First-principles data

GGA-PBE run on TiZr2SnS8 in C2/m, No. 12 (remark: doubtful: it includes the strain energy of another functional's geometry) finished: mixing energy relative to TiSn3S8 and TiZr3S8 in the R-3m structure = 30.80 meV atom⁻¹